Q: What does r²SCAN give for ordered ZnTe₀.₅S₀.₅ [I4̄2d]?
A: The magnetic moment is 0.00 Bohr magnetons per atom.

Task: estimate the r2SCAN+rVV10 result for BeSr₂Sb₂ [Ibam].
Answer: magnetic moment 0.00 Bohr magnetons per atom

Task: estimate the r2SCAN+rVV10 result for Ba2CrS2Br2 [I4/mmm].
Answer: magnetic moment 0.00 Bohr magnetons per atom

Task: estimate the r2SCAN+rVV10 result for ordered MnSe₀.₈S₀.₂ [R3̄m].
Answer: magnetic moment 0.00 Bohr magnetons per atom

Q: What does r²SCAN give for TaMg₅O₃N₃ [P1]?
A: The magnetic moment is 0.00 Bohr magnetons per atom.

Q: What does r²SCAN give for Pb3Ga4O6(PO4)2 [P321]?
A: The magnetic moment is 0.00 Bohr magnetons per atom.

Q: What does r2SCAN+rVV10 give for Y₃C₃SCl [C2/m]?
A: The magnetic moment is 0.00 Bohr magnetons per atom.

Q: What does r²SCAN give for Ga₂RuCe [Cmcm]?
A: The magnetic moment is 0.00 Bohr magnetons per atom.

Q: What does r2SCAN+D4 give for CuScCl4 [P2/c]?
A: The magnetic moment is 0.00 Bohr magnetons per atom.

Task: estimate the r²SCAN result for PtPdRa₂ [P3̄m1].
Answer: magnetic moment 0.00 Bohr magnetons per atom

Q: What does r2SCAN+rVV10 give for rhombohedral perovskite AlLaO₃?
A: The magnetic moment is 0.00 Bohr magnetons per atom.

Q: What does r2SCAN+rVV10 give for ScGe₂As₃S [P3m1]?
A: The magnetic moment is 0.00 Bohr magnetons per atom.

Q: What does r²SCAN give for Ru₂BaSb₂ [I4/mmm]?
A: The magnetic moment is 0.00 Bohr magnetons per atom.

Task: estimate the r2SCAN+rVV10 result for Bi₂PdRuTh₂ [P4̄m2].
Answer: magnetic moment 0.00 Bohr magnetons per atom

Q: What does r2SCAN+rVV10 give for Ac₂RaTe₃S₃ [Pmmn]?
A: The magnetic moment is 0.00 Bohr magnetons per atom.

Task: estimate the r²SCAN result for B19 Mg₀.₅Cd₀.₅.
Answer: magnetic moment 0.00 Bohr magnetons per atom

Task: estimate the r²SCAN result for CuCaPH [P6̄m2].
Answer: magnetic moment 0.00 Bohr magnetons per atom

Task: estimate the r²SCAN result for La₂TeF₄ [R3̄m].
Answer: magnetic moment 0.00 Bohr magnetons per atom

Task: estimate the r2SCAN+rVV10 result for CuRbCs₂S₂ [C2/c].
Answer: magnetic moment 0.00 Bohr magnetons per atom

Task: estimate the r²SCAN result for antiperovskite La3InO [Pm-3m].
Answer: magnetic moment 0.00 Bohr magnetons per atom

Q: What does r2SCAN+rVV10 give for InSb₂Te [R3̄m]?
A: The magnetic moment is 0.00 Bohr magnetons per atom.

Task: estimate the r²SCAN result for Ti2MoPdCd [I4mm].
Answer: magnetic moment 0.00 Bohr magnetons per atom

Q: What does r²SCAN give for Ni₂KS₃ [P3̄m1]?
A: The magnetic moment is 0.00 Bohr magnetons per atom.

Q: What does r2SCAN+rVV10 give for Ir2BeB2 [I4/mmm]?
A: The magnetic moment is 0.00 Bohr magnetons per atom.